1. B20 NiSi [P213], (001) surface, 4.5 Å film: PBE density of states within about 0.2 eV of the Fermi energy 0.399 states/eV per atom
2. monoclinic NbWSe4 [Cm, #8], atomically thin sheet, 2 layers: rev-vdW-DF2 density of states within about 0.2 eV of the Fermi energy 0.542 states/eV per atom
3. cubic LiIn [Pm-3m, #221]: r²SCAN+D4 density of states within about 0.2 eV of the Fermi energy 0.281 states/eV per atom, avg. Fermi velocity vF 12.83 10⁵ m/s
4. GeSb2Te4 [R-3m], (10-11) surface, 3.7 Å film: PBE density of states within about 0.2 eV of the Fermi energy 0.501 states/eV per atom
5. tetragonal ordered Ge0.5SiSn0.5C [I-4m2, #119]: r²SCAN density of states within about 0.2 eV of the Fermi energy 0.080 states/eV per atom
6. tetragonal WMo2(0 0 1) surface [I4/mmm, #139], 14.1 Å film: PBE density of states within about 0.2 eV of the Fermi energy 0.765 states/eV per atom
7. orthorhombic MoB4(1 1 0) surface [Immm, #71], 7.6 Å film: PBEsol density of states within about 0.2 eV of the Fermi energy 0.262 states/eV per atom
8. K2PtCl6-type Rb2WCl6: PBEsol density of states within about 0.2 eV of the Fermi energy 1.137 states/eV per atom
9. tetragonal SrRu2As2(1 0 0) surface [I4/mmm, #139], 4.2 Å film: r²SCAN+SOC (remark: doubtful) density of states within about 0.2 eV of the Fermi energy 0.588 states/eV per atom
10. monoclinic ordered Hf0.5Ti0.5Si2(0 0 1) surface [C2/m, #12], 21.7 Å film: r²SCAN density of states within about 0.2 eV of the Fermi energy 0.201 states/eV per atom
11. CoN [F-43m], (110) surface, 9.0 Å film: vdW-DF-cx density of states within about 0.2 eV of the Fermi energy 0.613 states/eV per atom
12. ScNbInC [P63mc], (10-10) surface, 8.4 Å film: PBE density of states within about 0.2 eV of the Fermi energy 0.767 states/eV per atom